Simulation summary

Calculations on an oxygen divacancy in monoclinic HfO2 (charge +1, spin 1/2, on the O site with 4 Hf at a mean 2.20 Å and the O site with 3 Hf at a mean 2.08 Å, about C1 symmetry, nucleus: Hf with 6 O at 2.03 to 2.23 Å, 5.19 Å from the atom with the most spin) with HSE06 (remark: hardly checked against measurements for such a metal; the orbital term is left out, and may be large; the isotropic part lacks core polarization) yield an isotropic ¹⁷⁷Hf hyperfine coupling a of 12.3 MHz and an axial ¹⁷⁷Hf hyperfine coupling b (A∥ = a + 2b) of 1.77 MHz.